* rearranged NH2/NH-terminated amorphous Si3N4 after adsorption of 3.4 HF/nm², 1.16 nm² cell: r²SCAN+rVV10 (remark: a rebuilt layer, which a real surface needn't reach; one patch of a glass that a learned potential made) mean net atomic charge (Bader) of added F with 1 Si neighbors -0.89 e, mean F-Si bond distance for added F coordinated to 1 Si 1.610 angstrom